Relaxed structures from a DFT study of these cases:
- an O vacancy with added N near the interface of orthorhombic HfO2(100) on amorphous SiO2
- an O vacancy near the interface of orthorhombic HfO2(100) on amorphous SiO2

They can include metastable forms and reference structures, such as a clean host or a free molecule. Learned potentials proposed many of the starting structures, and made any amorphous part.

A periodic cell (Hf50NO173Si37, charge +4, net moment 1 μB), relaxed in r2SCAN:
261
Lattice="11.2608 0 0 0.0512 11.2991 0 0 0 25.829" pbc="T T T"
O 9.662 7.981 0
O 6.715 1.104 0.125
O 2.871 6.022 0.14
O 11.175 10.251 0.057
O 4.93 7.678 0.218
O 9.285 1.916 0.302
O 0.37 6.791 0.324
O 7.241 8.852 0.279
O 2.502 10.977 0.326
O 4.865 4.152 0.415
Hf 9.113 4.111 0.947
Hf 2.354 1.82 1.039
Hf 1.128 5.029 1.016
Hf 3.556 9.292 1.05
Hf 11.258 8.59 1.183
Hf 6.805 10.709 1.224
Hf 5.902 2.806 1.33
Hf 4.624 5.892 1.255
Hf 10.415 0.615 1.427
Hf 8.211 7.382 1.38
O 4.224 1.592 1.745
O 8.757 10.707 1.752
O 10.908 3.685 1.853
O 6.565 6.182 1.855
O 1.863 8.45 1.905
O 7.69 3.329 2.42
O 5.343 10.062 2.403
O 0.951 1.086 2.452
O 2.045 3.364 2.461
O 3.194 5.56 2.615
O 8.879 5.586 2.575
O 4.171 7.88 2.642
O 9.905 7.906 2.551
O 6.474 1.034 2.709
O 11.003 10.197 2.685
O 0.73 6.105 2.93
O 5.303 3.992 3.036
O 7.502 8.598 3.02
O 3.027 10.7 3.012
O 9.781 1.62 3.127
Hf 4.616 0.518 3.579
Hf 0.259 2.843 3.62
Hf 7.044 5.102 3.611
Hf 2.442 7.308 3.595
Hf 9.24 9.663 3.692
Hf 5.652 8.563 3.946
Hf 7.927 1.821 3.996
Hf 3.444 4.06 3.993
Hf 10.267 6.293 3.998
Hf 1.278 10.821 3.974
O 3.502 1.96 4.466
O 10.319 4.228 4.528
O 5.806 6.498 4.476
O 1.269 8.744 4.516
O 8.069 11.058 4.529
O 0.529 1.277 5.024
O 9.543 8.079 5.048
O 5.057 10.329 5.03
O 7.288 3.567 5.052
O 2.757 5.804 5.09
O 1.681 3.536 5.219
O 8.446 5.812 5.194
O 3.925 8.06 5.247
O 6.154 1.309 5.294
O 10.678 10.337 5.26
O 4.66 4.249 5.726
O 0.185 6.51 5.726
O 6.919 8.794 5.711
O 2.467 11.037 5.735
O 9.141 2.022 5.765
Hf 2.314 1.793 6.246
Hf 4.573 6.321 6.236
Hf 0.081 8.599 6.239
Hf 6.838 10.867 6.239
Hf 9.092 4.077 6.26
Hf 8.106 7.393 6.549
Hf 10.346 0.633 6.579
Hf 5.868 2.887 6.619
Hf 1.372 5.108 6.618
Hf 3.665 9.644 6.597
O 6.413 6.206 7.106
O 4.13 1.74 7.206
O 10.912 3.954 7.18
O 1.906 8.564 7.18
O 8.649 10.79 7.163
O 0.853 1.128 7.594
O 9.871 7.935 7.636
O 7.633 3.437 7.702
O 3.151 5.644 7.667
O 5.434 10.209 7.698
O 8.779 5.664 7.818
O 4.273 7.947 7.846
O 11.014 10.162 7.816
O 6.53 1.163 7.917
O 2.009 3.372 7.918
O 0.773 6.254 8.341
O 9.771 1.729 8.441
O 5.265 3.944 8.422
O 7.525 8.499 8.351
O 3.108 10.79 8.382
Hf 2.487 7.391 8.826
Hf 9.197 9.712 8.814
Hf 4.75 0.679 8.889
Hf 0.207 2.879 8.916
Hf 6.942 5.205 8.867
Hf 1.249 10.794 9.097
Hf 10.185 6.395 9.154
Hf 5.724 8.644 9.224
Hf 7.923 1.931 9.284
Hf 3.439 4.04 9.299
O 5.684 6.601 9.669
O 1.279 8.734 9.785
O 10.352 4.37 9.861
O 8.221 11.194 9.933
O 3.573 1.954 10.008
O 0.663 1.214 10.117
O 2.734 5.812 10.224
O 9.588 8.153 10.236
O 10.663 10.362 10.333
O 7.298 3.698 10.367
O 8.398 5.953 10.366
O 5.04 10.444 10.356
O 3.841 8.182 10.525
O 6.191 1.435 10.55
O 1.634 3.503 10.595
O 6.941 8.949 10.95
O 4.647 4.315 11.047
O 0.122 6.637 11.048
O 2.285 10.82 11.041
O 9.115 2.183 11.138
Hf 4.45 6.376 11.416
Hf 11.264 8.698 11.374
Hf 2.203 1.564 11.478
Hf 9.006 4.259 11.484
Hf 6.881 10.97 11.62
Hf 10.032 0.462 11.663
Hf 1.212 5.195 11.787
Hf 8.152 7.51 11.808
Hf 3.836 9.767 11.851
Hf 5.921 3.029 12.014
O 6.35 6.337 12.131
O 10.831 3.928 12.461
O 0.331 1.425 12.628
O 8.55 11.035 12.597
O 2.936 5.899 12.775
O 9.802 8.15 12.828
O 3.526 0.642 12.867
N 1.948 8.788 12.859
O 10.987 10.211 12.948
O 6.16 1.244 13.047
O 8.75 5.769 12.952
O 4.604 7.766 13.108
O 5.361 10.294 13.117
O 1.92 3.194 13.217
O 7.435 3.782 13.172
Si 0.289 2.839 13.4
O 4.49 3.195 13.47
O 7.282 8.213 13.531
Si 6.065 7.204 13.56
Si 4.912 0.481 13.758
O 0.777 5.748 13.758
O 2.241 9.442 13.909
Si 10.176 9.228 13.995
Si 7.777 5.122 14.122
Si 2.256 5.977 14.307
Si 3.178 3.359 14.354
O 6.414 5.956 14.573
O 10.967 2.692 14.837
O 0.098 8.472 14.847
O 2.963 4.769 15.092
O 9.089 9.632 15.1
O 2.45 7.266 15.28
O 4.801 0.621 15.367
O 2.84 2.198 15.422
Si 1.578 8.586 15.377
O 8.655 4.973 15.452
O 0.365 0.3 15.922
Si 10.999 1.776 16.172
Si 4.094 1.748 16.36
O 9.373 7.373 16.419
O 4.985 3.11 16.479
O 9.457 1.541 16.565
Si 9.074 8.962 16.61
Si 9.329 5.779 16.707
O 1.697 9.489 16.671
O 10.749 5.054 17.012
Si 0.473 10.509 17.138
O 7.43 3.053 17.232
O 0.537 2.659 17.256
O 10.348 9.687 17.347
O 7.664 9.203 17.389
Si 5.979 3.562 17.693
Si 8.628 2.162 17.811
O 3.671 1.298 17.855
Si 11.016 3.832 18.07
O 6.015 5.136 18.083
O 8.552 5.556 18.08
O 0.801 0.033 18.461
O 8.01 0.937 18.645
O 9.666 3.105 18.632
Si 7.005 8.94 18.886
O 5.514 2.723 18.99
Si 7.24 5.807 18.954
O 7.179 7.382 19.2
O 5.414 9.17 19.218
Si 4.207 1.84 19.323
O 0.65 4.333 19.284
O 1.181 6.939 19.61
O 7.835 9.905 19.885
Si 8.408 0.09 19.959
O 0.48 9.379 20.021
Si 0.311 10.961 19.95
O 9.996 0.056 20.098
O 4.648 0.588 20.216
O 3.206 2.706 20.28
Si 1.144 5.467 20.286
O 7.402 5.076 20.375
O 3.02 8.745 20.367
Si 1.486 8.247 20.521
Si 4.619 8.839 20.616
O 2.662 5.2 20.749
O 1.094 0.435 21.082
O 7.887 0.887 21.232
O 5.058 4.307 21.181
Si 3.514 3.964 21.289
O 5.161 7.479 21.317
O 0.221 5.492 21.623
Si 6.553 4.62 21.664
Si 4.658 0.235 21.798
O 4.923 9.945 21.775
O 1.031 7.944 22.052
O 7.22 3.283 22.254
Si 7.23 1.691 22.422
O 3.27 0.615 22.52
Si 1.666 0.671 22.546
O 5.745 1.086 22.632
O 6.454 5.775 22.798
Si 0.444 6.61 22.776
Si 5.452 7.045 22.849
O 3.197 3.769 22.885
O 1.275 2.123 23.174
O 4.075 6.731 23.628
O 10.352 6.734 23.648
O 1.218 10.874 23.64
O 6.189 8.224 23.717
O 8.134 1.433 23.753
O 1.602 6.217 23.825
Si 2.395 2.952 23.995
Si 2.803 6.971 24.617
O 3.382 1.969 24.918
Si 7.924 1.942 25.238
Si 10.178 6.433 25.236
O 2.624 8.494 25.158
Si 5.881 8.692 25.206
Si 1.149 11.074 25.223
O 1.924 3.548 25.476
O 10.707 4.787 25.532
O 7.434 3.439 25.624
O 5.209 10.122 25.6
O 0.613 1.251 25.756
O 8.646 5.874 25.804

A periodic cell (Hf50NO173Si37, charge +4, net moment 1 μB), relaxed in r2SCAN:
261
Lattice="11.2608 0 0 0.0512 11.2991 0 0 0 25.829" pbc="T T T"
O 11.144 10.246 0.033
O 6.706 1.114 0.143
O 2.799 6.023 0.061
O 4.689 7.812 0.21
O 9.262 1.935 0.331
O 0.305 6.754 0.305
O 7.125 8.831 0.293
O 2.436 10.869 0.351
O 4.826 4.202 0.45
Hf 2.417 1.855 0.932
Hf 9.056 4.133 0.935
Hf 1.04 4.936 0.91
Hf 4.574 5.987 1.2
Hf 11.264 8.578 1.155
Hf 6.829 10.736 1.238
Hf 5.868 2.833 1.334
Hf 3.635 9.519 1.331
Hf 10.44 0.623 1.417
Hf 8.182 7.411 1.378
O 8.77 10.698 1.741
O 4.234 1.594 1.806
O 6.501 6.227 1.845
O 1.928 8.438 1.778
O 10.849 3.715 1.859
O 7.675 3.35 2.419
O 2.018 3.42 2.439
O 0.966 1.101 2.466
O 9.899 7.927 2.539
O 5.37 10.116 2.463
O 3.249 5.609 2.606
O 8.836 5.623 2.571
O 6.503 1.049 2.719
O 4.184 7.938 2.713
O 11.027 10.195 2.677
O 0.731 6.161 2.936
O 7.501 8.628 3.032
O 3.057 10.694 3.047
O 9.786 1.62 3.128
O 5.31 3.947 3.078
Hf 4.671 0.59 3.643
Hf 0.271 2.859 3.596
Hf 7.026 5.108 3.604
Hf 2.42 7.313 3.583
Hf 9.251 9.68 3.689
Hf 7.948 1.842 3.995
Hf 3.429 4.082 3.961
Hf 10.264 6.311 3.981
Hf 5.671 8.585 3.996
Hf 1.259 10.875 3.987
O 3.482 1.981 4.477
O 10.32 4.25 4.524
O 5.821 6.521 4.482
O 1.289 8.771 4.517
O 8.071 11.072 4.541
O 0.519 1.314 5.045
O 7.293 3.585 5.053
O 2.752 5.822 5.065
O 9.553 8.107 5.057
O 5.057 10.352 5.06
O 1.678 3.558 5.212
O 8.442 5.838 5.197
O 6.136 1.326 5.29
O 3.925 8.077 5.274
O 10.698 10.363 5.261
O 4.657 4.258 5.714
O 0.184 6.541 5.723
O 6.926 8.814 5.735
O 2.459 11.06 5.743
O 9.136 2.04 5.768
Hf 4.61 6.327 6.199
Hf 0.091 8.616 6.241
Hf 2.328 1.824 6.254
Hf 9.071 4.103 6.253
Hf 6.838 10.89 6.264
Hf 10.341 0.664 6.584
Hf 5.849 2.904 6.637
Hf 1.343 5.116 6.592
Hf 8.112 7.411 6.571
Hf 3.66 9.666 6.61
O 6.427 6.207 7.103
O 4.125 1.761 7.221
O 10.896 3.987 7.176
O 8.668 10.807 7.164
O 1.899 8.567 7.264
O 0.86 1.156 7.613
O 3.16 5.638 7.615
O 7.624 3.448 7.706
O 9.885 7.954 7.658
O 5.415 10.226 7.702
O 8.773 5.678 7.828
O 4.338 7.935 7.804
O 11.045 10.174 7.835
O 6.529 1.16 7.929
O 1.986 3.403 7.916
O 0.774 6.284 8.348
O 9.767 1.755 8.429
O 5.251 3.962 8.42
O 7.524 8.544 8.357
O 3.087 10.798 8.384
Hf 2.629 7.268 8.721
Hf 9.193 9.731 8.815
Hf 4.753 0.656 8.945
Hf 0.187 2.927 8.925
Hf 6.929 5.219 8.882
Hf 1.236 10.937 9.09
Hf 10.168 6.39 9.166
Hf 7.916 1.952 9.297
Hf 3.436 3.987 9.328
Hf 5.71 8.704 9.277
O 5.69 6.615 9.679
O 10.338 4.386 9.871
O 3.54 1.959 10.004
O 1.443 8.645 9.959
O 8.277 11.218 9.956
O 0.596 1.268 10.123
O 2.72 5.795 10.193
O 9.487 8.16 10.264
O 10.731 10.301 10.33
O 7.276 3.712 10.375
O 8.373 5.954 10.386
O 5.059 10.458 10.361
O 3.909 8.184 10.483
O 6.183 1.454 10.557
O 1.616 3.508 10.61
O 4.634 4.311 11.034
O 6.934 8.954 10.979
O 2.284 10.893 11.005
O 9.102 2.212 11.126
O 11.261 6.622 11.065
N 1.856 8.474 11.178
Hf 4.426 6.375 11.407
Hf 2.177 1.572 11.516
Hf 8.977 4.27 11.512
Hf 10.985 8.652 11.524
Hf 9.977 0.458 11.616
Hf 6.796 10.977 11.642
Hf 1.157 5.195 11.799
Hf 8.045 7.49 11.862
Hf 5.9 3.046 12.038
O 6.306 6.29 12.17
Hf 3.642 9.76 12.165
O 10.791 3.925 12.498
O 0.288 1.423 12.608
O 8.5 11.074 12.578
O 2.894 5.884 12.724
O 3.538 0.703 12.87
O 9.659 8.191 12.949
O 10.901 10.24 12.919
O 8.715 5.772 12.986
O 6.142 1.273 13.061
O 4.562 7.737 13.091
O 1.871 3.194 13.241
O 7.429 3.774 13.182
O 5.349 10.325 13.171
Si 0.244 2.814 13.426
O 4.456 3.249 13.468
Si 5.992 7.158 13.609
O 7.191 8.185 13.585
O 0.75 5.792 13.729
Si 4.902 0.52 13.798
O 2.525 9.577 13.755
Si 10.22 9.279 14.078
Si 7.751 5.105 14.155
Si 2.235 6.048 14.275
Si 3.142 3.409 14.361
O 6.368 5.907 14.606
O 0.271 8.564 14.677
O 10.922 2.618 14.857
Si 1.841 8.823 15.016
O 2.915 4.825 15.072
O 2.53 7.365 15.119
O 9.163 9.656 15.205
O 4.813 0.703 15.396
O 2.836 2.258 15.444
O 8.635 4.946 15.473
O 0.319 0.241 15.961
Si 10.946 1.7 16.202
O 9.463 7.325 16.349
Si 4.097 1.832 16.381
O 4.982 3.201 16.494
O 1.873 9.544 16.459
O 9.402 1.508 16.607
Si 9.372 5.747 16.698
Si 9.213 8.9 16.676
O 10.766 4.971 16.974
Si 0.644 10.396 17.104
O 7.428 3.106 17.242
O 0.511 2.561 17.283
O 10.549 9.522 17.373
O 7.821 9.139 17.483
Si 5.986 3.646 17.705
Si 8.592 2.182 17.84
O 3.679 1.383 17.872
Si 11.026 3.777 18.062
O 6.075 5.22 18.093
O 8.62 5.606 18.097
O 1.067 11.103 18.489
O 9.658 3.108 18.649
O 7.912 1.01 18.704
Si 7.079 8.92 18.944
O 5.512 2.827 19.009
Si 7.315 5.828 18.993
O 0.712 4.298 19.229
O 5.458 9.077 19.167
Si 4.253 1.877 19.337
O 7.304 7.386 19.35
O 1.258 6.897 19.643
O 10.027 0.004 19.803
Si 8.442 0.12 19.944
O 7.793 9.965 19.949
Si 0.348 10.891 19.935
O 4.763 0.584 20.133
Si 1.112 5.414 20.287
O 0.464 9.328 20.261
O 3.273 2.673 20.373
O 7.442 5.024 20.38
O 3.043 8.738 20.37
Si 1.535 8.188 20.59
Si 4.652 8.796 20.567
O 2.532 5.082 20.965
O 0.971 0.48 21.095
O 5.036 4.424 21.184
O 8.117 0.917 21.29
O 5.151 7.434 21.299
Si 3.539 3.921 21.407
O 11.275 5.492 21.492
Si 4.706 0.188 21.704
Si 6.555 4.62 21.661
O 5.018 9.907 21.691
O 1.183 7.757 22.135
O 3.275 0.487 22.345
O 7.169 3.26 22.254
Si 7.276 1.667 22.407
Si 1.694 0.677 22.506
O 5.81 1.006 22.551
Si 0.375 6.46 22.73
O 6.505 5.792 22.799
Si 5.435 7.004 22.825
O 3.407 3.653 23.017
O 1.387 2.135 23.153
O 4.035 6.571 23.535
O 10.332 6.731 23.638
O 1.252 10.883 23.63
O 1.504 5.809 23.712
O 8.13 1.441 23.777
O 6.024 8.221 23.756
Si 2.526 2.839 24.097
Si 2.689 6.661 24.398
O 2.253 8.227 24.799
O 3.331 1.742 24.967
Si 10.111 6.44 25.223
Si 5.743 8.745 25.233
Si 1.131 11.076 25.206
Si 7.91 1.954 25.251
O 1.883 3.563 25.487
O 10.6 4.77 25.49
O 7.396 3.449 25.623
O 5.153 10.2 25.68
O 0.598 1.242 25.767
O 8.575 5.909 25.8
O 9.627 8.003 25.82

A periodic cell (Hf50NO173Si37, charge +3), relaxed in r2SCAN:
261
Lattice="11.2608 0 0 0.0512 11.2991 0 0 0 25.829" pbc="T T T"
O 11.132 10.24 0.012
O 6.678 1.092 0.115
O 2.84 6.024 0.148
O 4.914 7.653 0.195
O 9.241 1.911 0.299
O 0.298 6.759 0.319
O 7.208 8.847 0.266
O 4.821 4.129 0.421
O 2.418 10.913 0.376
Hf 2.394 1.835 0.911
Hf 9.054 4.112 0.918
Hf 1.062 4.945 0.88
Hf 3.518 9.275 1.016
Hf 4.593 5.881 1.238
Hf 11.224 8.584 1.151
Hf 6.773 10.699 1.211
Hf 5.865 2.786 1.326
Hf 10.409 0.61 1.397
Hf 8.171 7.385 1.382
O 8.726 10.694 1.741
O 4.206 1.592 1.786
O 10.846 3.692 1.824
O 6.523 6.18 1.869
O 1.828 8.424 1.871
O 0.925 1.091 2.438
O 7.657 3.326 2.407
O 2.008 3.394 2.42
O 5.317 10.066 2.4
O 9.872 7.907 2.535
O 3.231 5.574 2.647
O 8.836 5.586 2.57
O 4.141 7.892 2.622
O 6.459 1.02 2.701
O 10.981 10.191 2.651
O 0.71 6.106 2.944
O 5.284 3.959 3.049
O 7.461 8.599 3.016
O 3.006 10.678 3.039
O 9.749 1.61 3.107
Hf 4.582 0.517 3.567
Hf 0.249 2.833 3.561
Hf 7.006 5.093 3.604
Hf 2.393 7.298 3.56
Hf 9.206 9.67 3.656
Hf 5.604 8.564 3.928
Hf 1.246 10.832 3.942
Hf 7.903 1.813 3.969
Hf 3.405 4.05 3.967
Hf 10.249 6.281 3.965
O 3.466 1.946 4.477
O 10.285 4.216 4.511
O 5.79 6.5 4.495
O 1.214 8.74 4.487
O 8.029 11.051 4.524
O 0.492 1.278 5.014
O 7.253 3.556 5.047
O 9.498 8.079 5.026
O 5.027 10.323 5.039
O 2.712 5.796 5.08
O 1.644 3.52 5.188
O 8.402 5.808 5.206
O 3.885 8.056 5.224
O 10.626 10.344 5.221
O 6.107 1.308 5.287
O 9.09 2.013 5.747
O 4.632 4.242 5.723
O 0.129 6.508 5.722
O 6.879 8.795 5.716
O 2.434 11.024 5.735
Hf 2.279 1.773 6.227
Hf 9.05 4.063 6.223
Hf 4.538 6.32 6.211
Hf 11.279 8.607 6.188
Hf 6.806 10.87 6.228
Hf 8.058 7.401 6.537
Hf 10.306 0.626 6.552
Hf 5.83 2.875 6.609
Hf 1.308 5.078 6.557
Hf 3.648 9.634 6.581
O 1.875 8.542 7.108
O 10.845 3.939 7.157
O 6.367 6.221 7.162
O 8.614 10.775 7.152
O 4.082 1.796 7.251
O 0.803 1.108 7.582
O 3.085 5.611 7.616
O 9.817 7.941 7.611
O 7.592 3.454 7.722
O 5.405 10.202 7.712
O 8.751 5.665 7.838
O 4.291 7.897 7.81
O 10.983 10.15 7.781
O 6.49 1.16 7.907
O 1.911 3.347 7.867
O 0.702 6.214 8.316
O 9.697 1.732 8.39
O 5.252 4.003 8.428
O 7.479 8.507 8.377
O 3.063 10.748 8.373
Hf 2.395 7.361 8.672
Hf 9.153 9.716 8.806
Hf 4.727 0.622 8.932
Hf 0.118 2.846 8.873
Hf 6.941 5.218 8.861
Hf 10.144 6.415 9.132
Hf 1.206 10.786 9.084
Hf 3.404 3.903 9.181
Hf 7.849 1.955 9.296
Hf 5.686 8.713 9.286
O 1.182 8.704 9.718
O 3.436 1.873 9.922
O 10.395 4.422 9.876
O 5.815 6.624 9.938
O 8.212 11.252 9.941
O 0.578 1.204 10.088
O 3.705 8.107 10.138
O 2.679 5.703 10.154
O 9.605 8.131 10.204
O 10.604 10.356 10.284
O 7.257 3.76 10.444
O 8.378 5.981 10.406
O 5.012 10.417 10.388
O 6.122 1.479 10.525
O 1.556 3.459 10.54
O 9.188 2.263 11.024
O 4.445 4.135 11.004
O 7.004 9.017 10.98
O 2.154 10.852 11.108
O 0.147 6.635 11.18
Hf 4.352 6.212 11.308
Hf 11.224 8.7 11.325
Hf 2.126 1.572 11.445
Hf 9.049 4.28 11.458
N 3.163 8.054 11.478
Hf 9.95 0.478 11.591
Hf 1.293 5.135 11.646
Hf 6.764 11.049 11.616
Hf 8.026 7.502 11.842
Hf 5.932 3.287 12.172
O 4.388 8.101 12.275
Hf 3.542 10.008 12.376
O 0.228 1.532 12.576
O 10.911 4.146 12.606
O 5.817 5.493 12.597
O 8.468 11.15 12.585
O 9.586 8.309 12.755
O 10.957 10.271 12.836
O 3.52 0.832 12.925
O 8.77 5.791 12.931
O 2.729 5.882 12.915
O 6.153 1.445 13.038
O 1.915 3.24 13.2
O 7.844 3.603 13.233
O 5.383 10.48 13.231
Si 0.286 2.892 13.413
O 6.826 7.693 13.422
O 4.482 3.309 13.627
Si 4.95 0.689 13.812
Si 10.152 9.316 13.918
O 2.486 9.527 13.929
Si 6.028 6.424 13.968
Si 8.245 4.891 14.212
Si 3.099 3.394 14.411
Si 3.088 6.186 14.525
O 0.137 8.515 14.56
O 4.61 6.675 14.658
O 11.072 2.755 14.883
O 6.923 5.492 14.928
Si 1.651 8.755 15.079
O 9.071 9.613 15.064
O 2.798 4.76 15.196
O 2.182 7.253 15.253
O 4.857 0.806 15.416
O 9.328 4.9 15.39
O 2.782 2.219 15.464
O 0.325 0.352 15.922
Si 11.002 1.826 16.21
Si 4.062 1.859 16.413
O 9.537 7.384 16.395
O 9.437 1.663 16.541
O 4.898 3.255 16.544
O 1.639 9.493 16.508
Si 9.127 8.951 16.583
Si 9.569 5.805 16.751
Si 0.508 10.502 17.081
O 7.4 3.138 17.196
O 0.53 2.66 17.336
O 10.942 5.181 17.331
O 7.7 9.122 17.349
O 10.35 9.735 17.31
Si 5.96 3.651 17.715
Si 8.602 2.254 17.797
O 3.656 1.377 17.892
O 8.51 5.561 17.912
O 6.009 5.214 18.142
Si 11.074 3.82 18.222
O 0.944 11.257 18.433
O 7.984 1.024 18.623
O 9.637 3.172 18.655
Si 7.312 5.825 18.94
Si 7.039 8.906 18.853
O 5.55 2.764 18.999
O 5.427 9.012 19.138
O 7.356 7.389 19.268
Si 4.264 1.855 19.351
O 0.714 4.157 19.487
O 1.242 6.819 19.674
O 7.767 9.975 19.816
Si 8.42 0.121 19.891
Si 0.335 10.899 19.901
O 10.056 11.282 19.91
O 0.507 9.31 19.992
O 4.755 0.544 20.122
O 7.49 5.049 20.342
O 3.304 2.665 20.388
Si 1.168 5.375 20.417
O 3.043 8.687 20.356
Si 1.509 8.182 20.52
Si 4.65 8.747 20.562
O 2.646 5.114 20.981
O 1.007 0.407 21.08
O 8.017 0.897 21.223
O 5.104 4.365 21.151
O 5.161 7.394 21.298
Si 3.602 3.912 21.421
Si 6.611 4.618 21.632
Si 4.709 0.153 21.698
O 0.156 5.486 21.678
O 5.044 9.875 21.663
O 1.039 7.927 22.058
O 7.234 3.258 22.215
O 3.28 0.427 22.342
Si 7.257 1.663 22.383
Si 1.706 0.651 22.5
O 5.779 1.029 22.535
O 6.517 5.766 22.781
Si 0.416 6.619 22.802
Si 5.458 6.994 22.84
O 3.442 3.658 23.023
O 1.422 2.134 23.097
O 4.08 6.664 23.622
O 1.231 10.887 23.623
O 8.108 1.412 23.747
O 10.317 6.783 23.653
O 6.16 8.203 23.7
O 1.575 6.206 23.842
Si 2.538 2.835 24.08
Si 2.803 6.942 24.604
O 3.318 1.724 24.944
O 2.628 8.473 25.118
Si 7.886 1.929 25.226
Si 10.107 6.437 25.227
Si 5.853 8.677 25.189
Si 1.125 11.073 25.201
O 1.872 3.567 25.441
O 10.604 4.776 25.468
O 7.389 3.427 25.6
O 5.177 10.103 25.587
O 0.57 1.241 25.739
O 8.568 5.89 25.796
O 9.609 7.986 25.824
